In substituting for Hg in Cd2HgZnS4 [Pm] (1 in 4) was studied in hybrid DFT (HSE06), where its computed widest band gap in the vicinity of the Fermi level equals 1.725 eV and its computed E_LUMO − E_HOMO equals 0.000 eV. The neutral Cl_i defect in Sc7CoCl12 [R-3, no. 148] (40-atom simulation cell) was studied in hybrid DFT (HSE06), where its computed widest band gap in the vicinity of the Fermi level equals 0.644 eV, its computed E_LUMO − E_HOMO equals 0.644 eV, its total spin moment per cell equals 1 μ_B and its maximum site-projected spin moment equals 0.729 μ_B. Within DD-RSH-CAM, Sr2CaSbBr3 [P4/mmm] is found to have a computed widest band gap in the vicinity of the Fermi level of 2.897 eV and a computed E_LUMO − E_HOMO of 2.897 eV. The neutral V_Rb defect in RbCuCl3 [I4/mmm, no. 139] (40-atom simulation cell) was studied in HSE12s (remark: doubtful: the cells may be in different spin or electronic states, so their differences needn't come from the stated change), where its computed widest band gap in the vicinity of the Fermi level equals 1.895 eV. The S_O defect in HHgOF [P212121, no. 19] (1/8 substitution) was studied in DD-RSH-CAM, where its computed widest band gap in the vicinity of the Fermi level equals 4.148 eV and its computed E_LUMO − E_HOMO equals 4.148 eV. Within SCAN0, the Pb_Sn defect in ordered ZnSn0.5Si0.5O3 [C2, no. 5] (1/4 substitution) is found to have a computed widest band gap in the vicinity of the Fermi level of 4.125 eV and a computed E_LUMO − E_HOMO of 4.125 eV. Within MS-B86bl, ordered W0.25Mo0.75Se2 [P-6m2, no. 187] is found to have a computed widest band gap in the vicinity of the Fermi level of 0.999 eV and a computed E_LUMO − E_HOMO of 0.999 eV. The Te_Se defect in Cd3Zn3S4Se2 [P-4m2, no. 115] (1/4 substitution) was studied in DFT (LDA), where its computed widest band gap in the vicinity of the Fermi level equals 0.655 eV and its computed E_LUMO − E_HOMO equals 0.655 eV. Within DD-RSH-CAM, the Y_Lu defect (site 3 of 4) in Sr3Lu4O9 [R3, no. 146] (1/8 substitution) is found to have a computed widest band gap in the vicinity of the Fermi level of 6.576 eV and a computed E_LUMO − E_HOMO of 6.576 eV. Within hybrid DFT (HSE06), a neutral S vacancy (site 2 of 4) in Zn7S4Te3 [R3m] (42-atom cell) is found to have a computed widest band gap in the vicinity of the Fermi level of 0.917 eV and a computed E_LUMO − E_HOMO of 0.917 eV. The neutral Ga_In defect in ordered In0.2Ga0.2Al0.6N [Imm2, no. 44] (50-atom simulation cell) was studied in DFT (r2SCAN), where its computed widest band gap in the vicinity of the Fermi level equals 2.589 eV and its computed E_LUMO − E_HOMO equals 2.589 eV. Within DD-RSH-CAM, InGa2TeSe2 [P3m1, no. 156] is found to have a computed widest band gap in the vicinity of the Fermi level of 1.029 eV and a computed E_LUMO − E_HOMO of 1.029 eV.